BiLi6Sb [C2/m] by PBEsol => harmonic mean of the directional hole effective masses 0.338 m_0, mixing energy relative to Li3Bi and Li3Sb in the P63/mmc structure 0.984 meV/atom
Ta4Nb4Ru [I4/mmm] by PBEsol => mean density of states in a window of roughly ±0.4 eV centred on EF 0.995 states/eV per atom, mixing energy relative to Ta8Ru and Nb8Ru in the I4/mmm structure 25.51 meV/atom
Li9SbAs2 [Immm] by PBEsol => E_f -0.7 eV per atom
ZnCdMg2Te4(11-20) slab [R3m], 4.5 Å slab by HSE06 => surface energy per unit area 0.2 J/m²
D019 InTi3(10-10) slab [P6_3/mmc], 15.2 Å slab by PBEsol => calculated Eg 0.0 eV
ordered Ta0.5Nb0.5W3(1 0 0) slab [Imm2], 7.9 Å slab by r²SCAN+SOC => mean density of states in a window of roughly ±0.2 eV centred on EF 0.857 states/eV per atom
AlFeCo2 [Fm-3m] by PBEsol+DMFT => maximum PM-phase persistent d-shell moment 2.545 Bohr magnetons, largest unscreened (instantaneous) d-shell local moment 2.762 Bohr magnetons
VTiO4(0 1 0) slab [Imm2], 3.8 Å slab by PBEsol (remark: doubtful) => net magnetic moment μ 0.1 μ_B/atom
SnSrS2 [P2_1/m] by r2SCAN => lowest optical-branch frequency at the BZ center (negative for an imaginary mode) 46.44 cm^-1
Sc2PtPdGa4 [Amm2] by HSE06 => mean density of states in a window of roughly ±0.2 eV centred on EF 0.299 states/eV per atom
Al3InAs2Sb2 [Cmm2], substitutional silicon on the arsenic site, doped with 25% silicon by r2SCAN => a-axis length 8.482 Å, unit cell dimension b 8.536 Å, c-axis lattice parameter 6.039 Å, mean dopant–neighbour distance over the 4 closest atoms 2.494 Å, change in average atomic volume -0.038 %
Sn2In2Mg5, (001)-oriented film, film thickness ~12 Å, plane indexed on the ordered lattice, Al replacing the outermost In atoms by r2SCAN => calculated Eg 0.0 eV